DFT-PBEsol run on ZnIn2TiO6 (R3), -1.5% uniaxial strain along [0001] finished: wavenumber of the lowest-lying optical phonon at the Brillouin zone centre (negative if imaginary) = 106.1 cm^-1, mean clamped-ion dielectric constant = 5.489, static refractive index n(0) averaged over directions = 2.343, n_e − n_o = -0.146
optB88-vdW run on monoclinic Na2LaBiSe3S (Pm, No. 6) finished: formation energy = -1.41 eV atom⁻¹
DD-RSH-CAM run on tetragonal LiCdPSe4 (I-4, No. 82) finished: calculated min. direct gap = 3.684 eV
DFT-r2SCAN run on Li2HgSnSeTe3 (Cm) (remark: without LO-TO splitting) finished: highest phonon wavenumber at q = 0 (without LO–TO splitting) = 350 cm^-1